1. 2D TaOClI (NbOI2 prototype), Cl top / I bottom, optimized after seeding polar displacements: r2SCAN+rVV10 (remark: not checked against measurements; it has no polar well) vertical centre-to-centre distance between the highest and lowest atoms 4.26 Å, electric potential of the vacuum above relative to the vacuum below -1.028 V
2. 2D NbOFCl (NbOI2 prototype), F top / Cl bottom, optimized after seeding polar displacements: r2SCAN+rVV10 (remark: not checked against measurements; another form is lower than the polar one) vertical centre-to-centre distance between the highest and lowest atoms 3.50 Å, 2D in-plane polarisation 115 pC/m, electric potential of the vacuum above relative to the vacuum below -0.976 V, cation effective charge over the full polar displacement 10.0 e